According to r2SCAN+rVV10, WNb2ReS8 (Pmm2) (-2% biaxial strain in the (001) plane) has a density of electronic states g(E) within roughly 0.4 eV on either side of the Fermi level of 0.250 states/eV per atom.